| formula | system | functional | remark | ⁶⁷Zn quadrupole coupling constant (C_Q) [MHz] | quadrupole asymmetry parameter η |
|---|---|---|---|---|---|
| low-density amorphous structure of InGaZnO<sub>4</sub> at 4.75 grams per cubic centimetre | Zn atom (neighbours O at 1.89, 1.91 and 2.20 Å; H at 1.65 Å; nearest metal Ga at 2.96 Å; 1.65 Å from the defect) at an O vacancy holding one H (charge +1; as H on metal; the missing O was bonded to 1 In, 1 Ga and 2 Zn; nearest metals Zn at 1.7 Å, Zn at 1.9 Å, Ga at 2.2 Å, In at 2.5 Å and Zn at 3.1 Å) | LAK on r2SCAN geometries | such values missed their lab check; a learned potential made the glass | 31.3 | 0.68 |